Q: What does PBEsol give for a 2D form of TiPSe3 (lattice parameters set to TiPS3 values)?
A: The theoretical VBM–CBM gap is 0.00 eV.

Task: estimate the PET-MAD-S 1.6 (machine-learned potential) result for potassium lanthanum titanium oxide (KLaTi2O6) (Amm2, orthorhombic) (biaxially strained by -2% in the (001) plane).
Answer: average volume per atom 11.6 Å3/atom

Task: estimate the PBE+U result for mercury cobalt niobium oxide (Hg2CoNb2O8) (C2/c, monoclinic).
Answer: net spin moment 0.23 μ_B/atom

Task: estimate the PBE+SOC result for HfSiC2 (P63mc, hexagonal).
Answer: orientationally averaged effective hole mass (harmonic average) 0.421 m0

Q: What does LDA give for Sc3GaAl2N6 (Amm2) (+2.4% biaxial strain in the (100) plane, other dimensions held)?
A: The theoretical VBM–CBM gap is 1.35 eV.

Task: estimate the PET-MAD-S 1.6+D3(BJ) (machine-learned potential) result for In2PAs (P-4m2, tetragonal) (biaxially strained by +1.6% in the (110) plane) (remark: without LO-TO splitting).
Answer: maximum zone-center phonon frequency (no LO-TO splitting) 294 1/cm

Task: estimate the LDA result for Zr3GeO8 (I-42m) (+2.4% biaxial strain in the (001) plane).
Answer: theoretical E_g^dir 3.885 eV

Task: estimate the PBEsol result for indium gallium aluminum antimonide (InGa2AlSb4) (Cm, monoclinic).
Answer: density ρ 5.279 g/cm^3, average nearest-neighbour interatomic distance 2.671 angstrom, lattice constant a 16.31 angstrom, cell length b 4.393 angstrom, lattice parameter c 7.604 angstrom and conventional-cell β 117.5 °

Task: estimate the r2SCAN result for LuAuSn (F-43m).
Answer: G_H 48.43 GPa, Young's modulus (Voigt–Reuss–Hill average) 124.3 GPa, elastic modulus C11 148.1 GPa, elastic modulus C12 69.07 GPa, elastic modulus C44 55.51 GPa and ν (Hill average) 0.283

Task: estimate the PBEsol result for manganese cobalt lead silicide (MnCo3PbSi3) (R3, rhombohedral).
Answer: lattice constant a 6.438 angstrom, lattice parameter c 8.418 angstrom, density ρ 8.626 g/cm^3 and average nearest-neighbour interatomic distance 2.320 angstrom

Q: What does MACE-MPA-0 (machine-learned potential) give for ScBiAl2O6 (R3)?
A: The bulk modulus B is 159 GPa.

Task: estimate the LDA result for B2NP (P-6m2, hexagonal).
Answer: average volume per atom 11.9 Å3/atom